Nd3WO6(BO3) [#173] by r²SCAN shifted to the HSE06 gap -> refractive index at long wavelengths 2.02, electronic permittivity 4.06, refractive index at 589 nm 2.06, birefringence at long wavelengths 0.032, birefringence at 589 nm 0.038, Abbe number 36
Cs2NaRuF6 [#225] by r²SCAN shifted to the HSE06 gap -> refractive index at long wavelengths 1.58, electronic permittivity 2.48, refractive index at 589 nm 1.59, onset of direct absorption at 1 per μm 4.11 eV, computed onset above band gap 1.39 eV, onset of direct absorption at 10 per μm 7.08 eV
Sn2SiS4 [Cm] by r²SCAN+rVV10 shifted to the HSE06 gap -> refractive index at long wavelengths 2.89, electronic permittivity 8.35, refractive index at 589 nm 3.31, birefringence at long wavelengths 0.169, birefringence at 589 nm 0.421, onset of direct absorption at 1 per μm 2.41 eV
K2FeBr4 [#2] by r²SCAN+U+rVV10 shifted to the HSE06 gap -> refractive index at long wavelengths 1.72, electronic permittivity 2.94, refractive index at 589 nm 1.75, birefringence at long wavelengths 0.022, birefringence at 589 nm 0.024, Abbe number 30
BaSrPuN3 [C2/c] by r²SCAN shifted to the HSE06 gap -> refractive index at long wavelengths 2.82, electronic permittivity 7.95, refractive index at 589 nm 2.63, birefringence at long wavelengths 0.671, birefringence at 589 nm 0.230, onset of direct absorption at 1 per μm 1.24 eV
Ca2CoNbO6 [#14] by r²SCAN+U shifted to the HSE06 gap -> refractive index at long wavelengths 2.25, electronic permittivity 5.04, refractive index at 589 nm 2.33, birefringence at long wavelengths 0.010, birefringence at 589 nm 0.013, Abbe number 19
TlErP2Se6 [#4] by r²SCAN+rVV10 shifted to the HSE06 gap -> refractive index at long wavelengths 2.78, electronic permittivity 7.72, refractive index at 589 nm 3.08, birefringence at long wavelengths 0.093, birefringence at 589 nm 0.099, onset of direct absorption at 1 per μm 2.43 eV
MgMnV4O12 [#5] by r²SCAN+U shifted to the HSE06 gap -> refractive index at long wavelengths 2.09, electronic permittivity 4.39, refractive index at 589 nm 2.21, birefringence at long wavelengths 0.139, birefringence at 589 nm 0.173, Abbe number 9.5
BiAlSCl4 [#82] by r²SCAN shifted to the HSE06 gap+SOC -> refractive index at long wavelengths 2.08, electronic permittivity 4.32, refractive index at 589 nm 2.19, birefringence at long wavelengths 0.019, birefringence at 589 nm 0.028, onset of direct absorption at 1 per μm 2.91 eV
Rb2AgYF6 [#14] by r²SCAN shifted to the HSE06 gap -> refractive index at long wavelengths 1.48, electronic permittivity 2.19, refractive index at 589 nm 1.49, birefringence at long wavelengths 0.001, birefringence at 589 nm 0.001, Abbe number 81
Na4MgTeO6 [#5] by r²SCAN shifted to the HSE06 gap -> refractive index at long wavelengths 1.69, electronic permittivity 2.87, refractive index at 589 nm 1.72, birefringence at long wavelengths 0.018, birefringence at 589 nm 0.019, Abbe number 42
FePtSb6 [#12] by r²SCAN+rVV10 shifted to the HSE06 gap -> refractive index at long wavelengths 4.77, electronic permittivity 22.8, refractive index at 589 nm 6.00, birefringence at long wavelengths 0.164, birefringence at 589 nm 0.352, onset of direct absorption at 1 per μm 0.75 eV
LaMnSbO [P4/nmm] by r²SCAN shifted to the HSE06 gap -> refractive index at long wavelengths 3.07, electronic permittivity 9.41, refractive index at 589 nm 3.61, birefringence at long wavelengths 0.189, birefringence at 589 nm 0.036, onset of direct absorption at 1 per μm 1.46 eV
paulmooreite (Pb2As2O5) by r²SCAN shifted to the HSE06 gap -> refractive index at long wavelengths 2.12, electronic permittivity 4.47, refractive index at 589 nm 2.19, birefringence at long wavelengths 0.056, birefringence at 589 nm 0.065, Abbe number 20 [experiment: size of the birefringence = 0.11 (paulmooreite, single crystal, at 589 nm)]
Na3Ag3W2O6F6 [#148] by r²SCAN shifted to the HSE06 gap -> refractive index at long wavelengths 1.85, electronic permittivity 3.43, refractive index at 589 nm 1.90, birefringence at long wavelengths 0.152, birefringence at 589 nm 0.174, Abbe number 25
BiMgO2F [#99] by r²SCAN shifted to the HSE06 gap -> refractive index at long wavelengths 1.94, electronic permittivity 3.76, refractive index at 589 nm 1.99, birefringence at long wavelengths 0.119, birefringence at 589 nm 0.129, Abbe number 25
Li2ThGeSe4 [#10] by r²SCAN shifted to the HSE06 gap -> refractive index at long wavelengths 2.87, electronic permittivity 8.25, refractive index at 589 nm 3.24, birefringence at long wavelengths 0.250, birefringence at 589 nm 0.379, onset of direct absorption at 1 per μm 2.44 eV
Pb5Bi17O23(PO4)5 [Cm] by r²SCAN shifted to the HSE06 gap -> refractive index at long wavelengths 2.18, electronic permittivity 4.73, refractive index at 589 nm 2.25, birefringence at long wavelengths 0.021, birefringence at 589 nm 0.024, Abbe number 22
CsBaRhO3 [#12] by r²SCAN shifted to the HSE06 gap -> refractive index at long wavelengths 2.17, electronic permittivity 4.69, refractive index at 589 nm 2.33, birefringence at long wavelengths 0.359, birefringence at 589 nm 0.470, onset of direct absorption at 1 per μm 2.68 eV
Rb2MnCl4F2 [#139] by r²SCAN+U+rVV10 shifted to the HSE06 gap -> refractive index at long wavelengths 1.84, electronic permittivity 3.39, refractive index at 589 nm 1.99, birefringence at long wavelengths 0.257, birefringence at 589 nm 0.425, onset of direct absorption at 1 per μm 2.38 eV
Rb4KCu3F12 [#139] by r²SCAN shifted to the HSE06 gap -> refractive index at long wavelengths 1.90, electronic permittivity 3.61, refractive index at 589 nm 3.27, birefringence at long wavelengths 0.365, birefringence at 589 nm 2.109, onset of direct absorption at 1 per μm 1.95 eV
Rb2MnSnO4 [#82] by r²SCAN+U shifted to the HSE06 gap -> refractive index at long wavelengths 1.79, electronic permittivity 3.19, refractive index at 589 nm 1.86, birefringence at long wavelengths 0.029, birefringence at 589 nm 0.014, onset of direct absorption at 1 per μm 2.41 eV
SrPbI4 [#10] by r²SCAN shifted to the HSE06 gap+SOC -> refractive index at long wavelengths 2.21, electronic permittivity 4.87, refractive index at 589 nm 2.38, birefringence at long wavelengths 0.067, birefringence at 589 nm 0.105, Abbe number 8.0
AcP3N6 [#72] by r²SCAN shifted to the HSE06 gap -> refractive index at long wavelengths 2.05, electronic permittivity 4.20, refractive index at 589 nm 2.10, birefringence at long wavelengths 0.144, birefringence at 589 nm 0.162, Abbe number 27